First-principles data

β-Si<sub>3</sub>N<sub>4</sub> (10-10) surface without adsorbates, surface Si atom (bonded to 3 N, and to C of the adsorbate; 0.5 Å above the adsorbate-free surface's top heavy atom) beside reacted AlMe2Cl (split into CH3Al (on N), CH3 (on Si) and Cl (on Si)), surface concentration Γ = 0.76 nm⁻² / r2SCAN on r2SCAN+rVV10 geometries (remark: other products may be lower) / ground-state Bader charge of Si 3.02 e / Bader charge on core-ionised Si, counting the hole's positive charge 2.72 e
clean NiO(100), reaction Ni* + Hacac(g) → Ni(acac)* + H* (on O) at a top Ni atom (originally bonded to 5 O), 1.38 nm^2 surface supercell / HSE06-D3(BJ)//r2SCAN+rVV10 (remark: not checked against measurements) / reaction energy of ligand uptake -1.28 eV
otherwise H-covered Si0.5Ge0.5(001)-2×1, strained to the lattice of Si (−2.0%), reaction SiH2Cl2(g) → SiH2Cl* + Cl* (dissociative adsorption; SiH2Cl goes to the Ge atom and Cl to the Si atom) at the two atoms of one dimer (bare Si and bare Ge), 2.36 nm² cell / transition-state theory on rev-vdW-DF2//r2SCAN+rVV10 (remark: r2SCAN+rVV10 missed its lab check on barriers; a barrierless path may exist; one random arrangement of the alloy) / lg(r/s⁻¹) per free surface site, gas → TS, 1 Torr, 400 °C 1.4 / lg(r/s⁻¹) per free surface site, gas → TS, 1 Torr, 600 °C 1.4 / lg(r/s⁻¹) per free surface site, gas → TS, 1 Torr, 800 °C 1.4 / lg(r/s⁻¹) per free surface site, gas → TS, 1 Torr, 1000 °C 1.5 / log10(k/s⁻¹) from the adsorbed state at 400 °C 9.9 / log10(k/s⁻¹) from the adsorbed state at 600 °C 10.3
CH3CH2CH3 adsorbed on Ni/Si-terminated NiSi(010) (axes b < a < c) / rev-vdW-DF2 (remark: this method missed its lab check on binding energies) / harmonic-oscillator adsorption free energy at 10 Pa, 200 °C 0.75 eV / harmonic-oscillator adsorption free energy at 10 Pa, 300 °C 0.97 eV / harmonic-oscillator adsorption free energy at 10 Pa, 400 °C 1.18 eV